Formula  Symmetry  Functional  Highest polar LO phonon frequency [cm-1]
perrhenyl fluoride (ReO₃F)  P2/c  r2SCAN and r2SCAN+rVV10  1065